Task: estimate the r2SCAN+rVV10 result for the reaction Si-O + HF → Si-F + H-O of one molecule with one Si-O bond in densified non-crystalline SiO₂ (at one 1.63 Å bond picked as typical, with the attacked Si bonded to 4 O, and the leaving O to 2 Si at an angle of 148° to the bond, at the transition state) (remark: the glass is a bond-switching model).
Answer: Bader effective charge of the Si being attacked 3.26 e, Bader charge of the leaving oxygen -1.56 e, Bader charge on the F atom of the molecule -0.80 e and QTAIM charge of the transferred H atom 0.68 e

Task: estimate the r2SCAN+rVV10 result for the reaction Si-O + H2O → Si-OH + H-O of one molecule with one Si-O bond in a-SiO_x with x = 1.5 (simulation cell: Si₄₄O₆₆) (at one 1.63 Å bond picked for a low product, with the attacked Si bonded to 4 O, and the leaving O to 2 Si at an angle of 153° to the bond, with the molecule beside it, before it reacts) (remark: the glass is a bond-switching model).
Answer: Bader effective charge of the Si being attacked 3.26 e, Bader charge of the leaving oxygen -1.64 e, Bader charge on the O atom of the molecule -1.27 e and QTAIM charge of the transferred H atom 0.63 e

Task: estimate the r2SCAN+rVV10 result for the reaction Si-H + HBr → Si-Br + H2 of one molecule with one Si-H bond in amorphous SiN:H network in which H makes up 20% of the atoms (Si₄₄N₆₂H₂₆ cell) (at one 1.47 Å bond picked as typical, with the attacked Si bonded to 1 H and 3 N, and the leaving H to 1 Si, at the transition state) (remark: the glass is a bond-switching model; the highest of 2 saddles).
Answer: Bader effective charge of the Si being attacked 2.89 e, Bader charge of the leaving hydrogen 0.10 e, Bader charge on the Br atom of the molecule -0.63 e and QTAIM charge of the transferred H atom -0.14 e

Task: estimate the r2SCAN+rVV10 result for the reaction Si-O + HCl → Si-Cl + H-O of one molecule with one Si-O bond in amorphous Si-O-C network in which 9% of the atoms are C and none are H (model stoichiometry Si₄₂C₁₀O₆₄) (at one 1.68 Å bond picked for a low product, with the attacked Si bonded to 3 O and 1 C, and the leaving O to 2 Si at an angle of 125° to the bond, before the molecule comes) (remark: the glass is a bond-switching model).
Answer: Bader effective charge of the Si being attacked 3.14 e and Bader charge of the leaving oxygen -1.61 e

Q: What does r2SCAN+rVV10 give for the reaction Si-F + HF → Si-F + HF of one molecule with one Si-F bond in fluorosilicate glass (SiOF) with 7 atomic percent fluorine (model composition Si₃₆F₈O₆₈) (at one 1.59 Å bond picked as typical, with the attacked Si bonded to 1 F and 3 O, and the leaving F to 1 Si, at the transition state) (remark: the glass is a bond-switching model)?
A: The Bader effective charge of the Si being attacked is 3.26 e, the Bader charge of the leaving fluorine is -0.79 e, the Bader charge on the F atom of the molecule is -0.80 e and the QTAIM charge of the transferred H atom is 0.73 e.

Task: estimate the r2SCAN+rVV10 result for the reaction Si-O + H2 → Si-H + H-O of one molecule with one Si-O bond in organosilicate glass (SiCOH) with CH3/Si = 2/3 (Si₂₇C₁₈O₄₅H₅₄ model) (at one 1.61 Å bond picked as typical, with the attacked Si bonded to 4 O, and the leaving O to 2 Si at an angle of 145° to the bond, in the product) (remark: the glass is a bond-switching model).
Answer: Bader effective charge of the Si being attacked 3.12 e, Bader charge of the leaving oxygen -1.48 e, Bader effective charge of the attacking H atom from the molecule -0.66 e and QTAIM charge of the transferred H atom 0.66 e

Task: estimate the r2SCAN+rVV10 result for the reaction Si-O + H2O → Si-OH + H-O of one molecule with one Si-O bond in glassy Zn₂SiO₄ (at one 1.65 Å bond picked as typical, with the attacked Si bonded to 4 O, and the leaving O to 1 Si and 2 Zn at angles of 117° and 134° to the bond, in the product) (remark: a learned potential made the glass; other bonds change too).
Answer: Bader effective charge of the Si being attacked 3.21 e, Bader charge of the leaving oxygen -1.28 e, Bader charge on the O atom of the molecule -1.50 e and QTAIM charge of the transferred H atom 0.64 e

Task: estimate the r2SCAN+rVV10 result for the reaction Si-N + HCl → Si-Cl + H-N of one molecule with one Si-N bond in Si₃₆N₂₂C₂₈H₅₄ model of a-SiCN:H at 39 at% H (at one 1.79 Å bond picked for a low product and as typical, with the attacked Si bonded to 4 N, and the leaving N to 3 Si at angles of 112° and 127° to the bond, with the molecule beside it, before it reacts) (remark: the glass is a bond-switching model).
Answer: Bader effective charge of the Si being attacked 3.09 e, Bader charge of the leaving nitrogen -2.32 e, Bader charge on the Cl atom of the molecule -0.32 e and QTAIM charge of the transferred H atom 0.31 e

Q: What does r2SCAN+rVV10 give for the reaction Si-CH3 + H2O → Si-OH + CH4 of one molecule with one Si-CH3 bond in hydrogenated amorphous silicon carbide (SiC:H) with 42% H (modelled as Si40C44H60) (at one 1.88 Å bond picked for a low transition state, with the attacked Si bonded to 2 C and 2 Si, and the leaving C to 3 H and 1 Si at angles of 108°, 109° and 114° to the bond, with the molecule beside it, before it reacts) (remark: the glass is a bond-switching model)?
A: The Bader effective charge of the Si being attacked is 1.69 e, the Bader charge of the leaving carbon is -0.72 e, the Bader charge on the O atom of the molecule is -1.25 e and the QTAIM charge of the transferred H atom is 0.62 e.

Q: What does r2SCAN+rVV10 give for the reaction Si-N + NH3 → Si-NH2 + H-N of one molecule with one Si-N bond in Si-rich a-SiN:H with 13 at.% H (Si₅₂N₅₆H₁₆ model) (at one 1.83 Å bond picked for a low product, with the attacked Si bonded to 3 N and 1 Si, and the leaving N to 3 Si at angles of 114° and 125° to the bond, in the product) (remark: the glass is a bond-switching model)?
A: The Bader effective charge of the Si being attacked is 2.32 e, the Bader charge of the leaving nitrogen is -1.97 e, the Bader charge on the N atom of the molecule is -1.64 e and the QTAIM charge of the transferred H atom is 0.41 e.

Q: What does r2SCAN+rVV10 give for the reaction Si-O + NH3 → Si-NH2 + H-O of one molecule with one Si-O bond in a-SiO_x with x = 1.75 (simulation cell: Si₄₀O₇₀) (at one 1.61 Å bond picked as typical, with the attacked Si bonded to 4 O, and the leaving O to 2 Si at an angle of 142° to the bond, with the molecule beside it, before it reacts) (remark: the glass is a bond-switching model; other bonds change too)?
A: The Bader effective charge of the Si being attacked is 3.26 e, the Bader charge of the leaving oxygen is -1.64 e, the Bader charge on the N atom of the molecule is -1.28 e and the QTAIM charge of the transferred H atom is 0.43 e.

Task: estimate the r2SCAN+rVV10 result for the reaction Si-O + HBr → Si-Br + H-O of one molecule with one Si-O bond in amorphous Si2N2O (at one 1.6 Å bond picked as typical, with the attacked Si bonded to 3 O and 1 N, and the leaving O to 2 Si at an angle of 145° to the bond, before the molecule comes) (remark: a learned potential made the glass).
Answer: Bader effective charge of the Si being attacked 3.23 e and Bader charge of the leaving oxygen -1.65 e

Q: What does r2SCAN+rVV10 give for the reaction Si-N + H2S → Si-SH + H-N of one molecule with one Si-N bond in glassy Si₃N₄ (at one 1.74 Å bond picked as typical, with the attacked Si bonded to 4 N, and the leaving N to 3 Si at angles of 109° and 130° to the bond, before the molecule comes) (remark: a learned potential made the glass)?
A: The Bader effective charge of the Si being attacked is 3.10 e and the Bader charge of the leaving nitrogen is -2.32 e.

Q: What does r2SCAN+rVV10 give for the reaction Si-O + H2O → Si-OH + H-O of one molecule with one Si-O bond in Si₃₂P₄O₇₄ model of phosphosilicate glass with one phosphorus atom per eight silicon atoms (at one 1.63 Å bond picked for a low transition state, with the attacked Si bonded to 4 O, and the leaving O to 2 Si at an angle of 126° to the bond, at the transition state) (remark: the glass is a bond-switching model)?
A: The Bader effective charge of the Si being attacked is 3.26 e, the Bader charge of the leaving oxygen is -1.56 e, the Bader charge on the O atom of the molecule is -1.43 e and the QTAIM charge of the transferred H atom is 0.67 e.

Q: What does r2SCAN+rVV10 give for the reaction Si-C + NH3 → Si-NH2 + H-C of one molecule with one Si-C bond in Si₄₀O₄₀N₁₈C₁₀H₁₄ model of amorphous SiOCN with 11 at.% hydrogen (at one 1.98 Å bond picked for a low transition state and for a low product, with the attacked Si bonded to 2 O, 1 N and 1 C, and the leaving C to 2 H and 2 Si at angles of 97°, 109° and 140° to the bond, at the transition state) (remark: the glass is a bond-switching model)?
A: The Bader effective charge of the Si being attacked is 3.08 e, the Bader charge of the leaving carbon is -1.19 e, the Bader charge on the N atom of the molecule is -1.46 e and the QTAIM charge of the transferred H atom is 0.54 e.

Q: What does r2SCAN+rVV10 give for the reaction Si-O + HF → Si-F + H-O of one molecule with one Si-O bond in Si₃₀B₈O₇₂ model of borosilicate glass with four B for every 15 Si (at one 1.63 Å bond picked as typical, with the attacked Si bonded to 4 O, and the leaving O to 2 Si at an angle of 126° to the bond, at the transition state) (remark: the glass is a bond-switching model; the highest of 2 saddles)?
A: The Bader effective charge of the Si being attacked is 3.27 e, the Bader charge of the leaving oxygen is -1.56 e, the Bader charge on the F atom of the molecule is -0.81 e and the QTAIM charge of the transferred H atom is 0.70 e.

Task: estimate the r2SCAN+rVV10 result for the reaction Si-C + HF → Si-F + H-C of one molecule with one Si-C bond in organosilicate glass (SiCOH) with 25% of the bridging O atoms replaced by CH₂ (Si₃₂C₁₆O₄₈H₃₂ supercell) (at one 1.86 Å bond picked as typical, with the attacked Si bonded to 2 O and 2 C, and the leaving C to 2 H and 2 Si at angles of 107°, 110° and 115° to the bond, at the transition state) (remark: the glass is a bond-switching model).
Answer: Bader effective charge of the Si being attacked 3.07 e, Bader charge of the leaving carbon -1.27 e, Bader charge on the F atom of the molecule -0.80 e and QTAIM charge of the transferred H atom 0.39 e

Q: What does r2SCAN+rVV10 give for the reaction Si-OH + HCl → Si-Cl + H2O of one molecule with one Si-OH bond in non-crystalline SiO₂ with 1 mol of OH per 6 mol of Si (simulation cell Si₃₆O₇₅H₆) (at one 1.62 Å bond picked as typical, with the attacked Si bonded to 4 O, and the leaving O to 1 H and 1 Si at an angle of 122° to the bond, in the product) (remark: the glass is a bond-switching model)?
A: The Bader effective charge of the Si being attacked is 3.20 e and the Bader charge on the Cl atom of the molecule is -0.76 e.

Q: What does r2SCAN+rVV10 give for the reaction Si-O + H2O → Si-OH + H-O of one molecule with one Si-O bond in glassy CaMgSi₂O₆ (at one 1.68 Å bond picked as typical, with the attacked Si bonded to 4 O, and the leaving O to 2 Si and 1 Ca at angles of 89° and 124° to the bond, at the transition state) (remark: a learned potential made the glass; other bonds change too)?
A: The Bader effective charge of the Si being attacked is 3.20 e, the Bader charge of the leaving oxygen is -1.56 e, the Bader charge on the O atom of the molecule is -1.39 e and the QTAIM charge of the transferred H atom is 0.63 e.

Q: What does r2SCAN+rVV10 give for the reaction Si-C + H2O → Si-OH + H-C of one molecule with one Si-C bond in Si₂₈B₂₄N₅₄C₈H₁₀ model of amorphous SiBCN with 8 at.% hydrogen (at one 1.9 Å bond picked as typical, with the attacked Si bonded to 2 N and 2 C, and the leaving C to 2 B and 2 Si at angles of 95°, 115° and 130° to the bond, in the product) (remark: the glass is a bond-switching model; other bonds change too; the attacked bond doesn't fully break)?
A: The Bader effective charge of the Si being attacked is 2.94 e, the Bader charge of the leaving carbon is -1.94 e, the Bader charge on the O atom of the molecule is -1.52 e and the QTAIM charge of the transferred H atom is -0.12 e.

Q: What does r2SCAN+rVV10 give for the reaction Si-CH3 + HF → Si-F + CH4 of one molecule with one Si-CH3 bond in low-k organosilicate glass (SiCOH) with a 1:3 CH3:Si ratio (Si₃₀C₁₀O₅₅H₃₀ supercell) (at one 1.84 Å bond picked for a low transition state, with the attacked Si bonded to 3 O and 1 C, and the leaving C to 3 H and 1 Si at angles of 110°, 111° and 112° to the bond, before the molecule comes) (remark: the glass is a bond-switching model)?
A: The Bader effective charge of the Si being attacked is 3.15 e and the Bader charge of the leaving carbon is -0.75 e.

Q: What does r2SCAN+rVV10 give for the reaction Si-H + H2O → Si-OH + H2 of one molecule with one Si-H bond in amorphous H₁₂Si₁₀₈ (a-Si:H, 10 at.% H) (at one 1.5 Å bond picked for a low transition state, with the attacked Si bonded to H at 1.50, Si at 2.30, Si at 2.32 and Si at 2.32 Å, and the leaving H to 1 Si, with the molecule beside it, before it reacts) (remark: a learned potential made the glass)?
A: The Bader effective charge of the Si being attacked is 0.76 e, the Bader charge of the leaving hydrogen is -0.64 e, the Bader charge on the O atom of the molecule is -1.25 e and the QTAIM charge of the transferred H atom is 0.61 e.

Q: What does r2SCAN+rVV10 give for the reaction Si-O + H2O → Si-OH + H-O of one molecule with one Si-O bond in glassy Al₂SiO₅ (at one 1.57 Å bond picked for a low transition state, with the attacked Si bonded to 4 O, and the leaving O to 1 Si and 1 Al at an angle of 147° to the bond, at the transition state) (remark: a learned potential made the glass; other bonds change too; the attacked bond doesn't fully break)?
A: The Bader effective charge of the Si being attacked is 3.23 e, the Bader charge of the leaving oxygen is -1.53 e, the Bader charge on the O atom of the molecule is -1.42 e and the QTAIM charge of the transferred H atom is 0.68 e.

Q: What does r2SCAN+rVV10 give for the reaction Si-O + H2 → Si-H + H-O of one molecule with one Si-O bond in Si₂₈B₆P₄O₇₅ glass (a borophosphosilicate with Si, B and P in the atomic proportions 14:3:2) (at one 1.62 Å bond picked for a low product, with the attacked Si bonded to 4 O, and the leaving O to 1 B and 1 Si at an angle of 121° to the bond, in the product) (remark: the glass is a bond-switching model; other bonds change too)?
A: The Bader effective charge of the Si being attacked is 3.10 e, the Bader charge of the leaving oxygen is -1.44 e, the Bader effective charge of the attacking H atom from the molecule is -0.62 e and the QTAIM charge of the transferred H atom is 0.65 e.

Q: What does r2SCAN+rVV10 give for the reaction Si-O + H2O → Si-OH + H-O of one molecule with one Si-O bond in glassy Na₂Si₂O₅ (at one 1.57 Å bond picked for a low transition state, with the attacked Si bonded to 4 O, and the leaving O to 1 Si and 3 Na at angles of 119°, 119° and 120° to the bond, with the molecule beside it, before it reacts) (remark: a learned potential made the glass; other bonds change too)?
A: The Bader effective charge of the Si being attacked is 3.23 e, the Bader charge of the leaving oxygen is -1.61 e, the Bader charge on the O atom of the molecule is -1.34 e and the QTAIM charge of the transferred H atom is 0.62 e.

Q: What does r2SCAN+rVV10 give for the reaction Si-C + H2O → Si-OH + H-C of one molecule with one Si-C bond in hydrogenated amorphous silicon carbonitride (SiCN:H) with 21% H (modelled as Si46N32C26H28) (at one 1.92 Å bond picked as typical, with the attacked Si bonded to 1 H, 1 N and 2 C, and the leaving C to 4 Si at angles of 97°, 111° and 119° to the bond, at the transition state) (remark: the glass is a bond-switching model)?
A: The Bader effective charge of the Si being attacked is 2.90 e, the Bader charge of the leaving carbon is -2.52 e, the Bader charge on the O atom of the molecule is -1.37 e and the QTAIM charge of the transferred H atom is 0.46 e.

Q: What does r2SCAN+rVV10 give for the reaction Si-CH3 + HF → Si-F + CH4 of one molecule with one Si-CH3 bond in amorphous organosilicate dielectric (SiCOH) containing one -CH3 group per silicon atom (simulated as Si₂₂C₂₂O₃₃H₆₆) (at one 1.85 Å bond picked for a low product, with the attacked Si bonded to 3 O and 1 C, and the leaving C to 3 H and 1 Si at angles of 110°, 110° and 113° to the bond, at the transition state) (remark: the glass is a bond-switching model)?
A: The Bader effective charge of the Si being attacked is 3.20 e, the Bader charge of the leaving carbon is -0.66 e, the Bader charge on the F atom of the molecule is -0.80 e and the QTAIM charge of the transferred H atom is 0.44 e.